We ran r2SCAN on Al5C3N (P63/mmc) (at 600 K) and found that its frequency below which heat is carried (50%) is 187 cm-1 and its frequency below which heat is carried (90%) is 440 cm-1.
When hexagonal Ba3Ir(CN)3 (#176) (T = 300 K) is calculated with r2SCAN, the frequency below which heat is carried (50%) is 33 cm-1 and the frequency below which heat is carried (90%) is 89 cm-1.